PBE+D3(BJ) gives MoSTe (P3m1) a ΔE_f of -0.60 eV/atom.
PBE gives Al2FeCo3 (P-3m1) (remark: doubtful: it includes the strain energy of another functional's geometry) a ΔE_f of -0.42 eV/atom.
PBE gives aluminum nitride (P-6m2) (remark: doubtful: it includes the strain energy of another functional's geometry) a ΔE_f of -0.88 eV/atom. In the lab, AlN (P63mc) shows a formation enthalpy of -318 kJ/mol (298.15 K).
r2SCAN predicts that YTiSi (P4/nmm) (remark: doubtful: it includes the strain energy of another functional's geometry) has a ΔE_f of -0.75 eV/atom.